Calculations on Ti4Au2Zn5 (P2/m) with r²SCAN yield a plasma frequency of 3.10 eV, a Fermi velocity vF (rms) of 3.18 ×10⁵ m/s, a product of electrical resistivity ρ and carrier mean free path λ of 17.7 ×10⁻¹⁶ Ω m², a lowest Drude plasma frequency of 1.97 eV, a highest plasma frequency ωp in any direction of 4.19 eV and a ρλ along the most favorable axis of 10.6 ×10⁻¹⁶ Ω m².